Computed values

Compound  Case  Theory  Remark  C_Q(¹⁷O) [MHz]
low-density non-crystalline InGaZnO4 (mass density 5.53 g/cm³)  O atom (bonded to 2 Ga and 1 Zn; 2.57 Å from the defect) at an O vacancy holding two H (charge +2; as one H on metal and a hydroxyl; the missing O was bonded to 1 Ga and 2 Zn; nearest metals Ga at 2.1 Å, Zn at 2.2 Å, Zn at 2.5 Å, Zn at 3.3 Å and Ga at 3.9 Å)  HSE06 on r2SCAN geometries  such values missed their lab check; a learned potential made the glass  5.61